First-principles data

[r2SCAN+D4] LuAgOSe in Pmmn: density = 8.04 g/cm^3
[r2SCAN+U] monoclinic Li2MnOF3 in C2/m: atomic volume = 10.2 A^3/atom
[HSE] trigonal Cs2SnAs2O6 in P-3m1: calculated band gap = 3.80 eV
[r²SCAN] monoclinic MgNb3O6 in C2/m: atomic volume = 11.7 A^3/atom
[r²SCAN] monoclinic Na4Bi2HgO8 in P2: density = 6.54 g/cm^3, energy above the convex hull of competing phases = 25 meV per atom, cohesion energy = 3.41 eV atom⁻¹
[r2SCAN+rVV10] ZrNI in R-3m: magnetic moment per atom = 0.00 μB/atom
[GGA-PBE] orthorhombic GdScSi2 in Pmn2_1: shear modulus G = 66 GPa, Young's modulus = 160 GPa
[r2SCAN+D3] (H3O)MgF3·6H2O in P31c: magnetic moment per atom = 0.00 μB/atom
[GGA-PBE] orthorhombic CaMgCu in Pnma: magnetic moment per atom = 0.00 μB/atom
[HSE] rhombohedral lead fluoride iodide in R-3m: calculated band gap = 3.20 eV
[r2SCAN+rVV10] RbPbBr3 in P-1: heat of formation = -1.43 eV atom⁻¹
[r2SCAN+U] monoclinic HgBe3CrCl8 in C2: atomic volume = 23.4 A^3/atom